DFT-LDA predicts that P substituting for N (next to 2 In, 3 Sc and 1 Y) in Y3Sc2InN6 (Cm) (1 in 12) (remark: doubtful: it includes the strain energy of another functional's geometry) has a substitutional energy of 2.93 eV.
r2SCAN+SOC gives Ge substituting for As in In4NPAs2 (P-42m) (1 in 8) an electronic density of states near the Fermi level (within about 0.4 eV) of 0.160 states/eV per atom.
DFT (PBEsol) predicts that neutral N<sub>i</sub> in Ti<sub>2</sub>In<sub>2</sub>N (R-3m, No. 166) (35-atom supercell) has an electronic density of states near the Fermi level (within about 0.4 eV) of 0.489 states/eV per atom.
WC predicts that neutral H<sub>i</sub> in La<sub>4</sub>Ag<sub>2</sub>O (I4/mmm, No. 139) (35 atoms per supercell, pure elements as reference) (remark: doubtful: it includes the strain energy of another functional's geometry) has an E<sub>f</sub> of -0.75 eV.
DFT (PBEsol) gives a (010)-oriented Y<sub>6</sub>PSe<sub>3</sub>S<sub>2</sub> surface (C2/m, No. 12) (17.7 Å thick) a work function of 2.70 eV.
r2SCAN+rVV10 gives Sc<sub>6</sub>Ga<sub>2</sub>N (Fm-3m, No. 225) a heat of formation of -0.88 eV atom⁻¹.
DFT (r2SCAN) gives a (010)-oriented YTaN<sub>2</sub> surface (Pnma, No. 62) (4.8 Å thick) a calculated band gap of 0.00 eV.
hybrid DFT (HSE06) gives a (100)-oriented YTiIr<sub>2</sub>Al surface (I-4m2, No. 119) (6.0 Å thick) (remark: doubtful: it includes the strain energy of another functional's geometry) an E<sub>surf</sub> of 1.68 J m-2.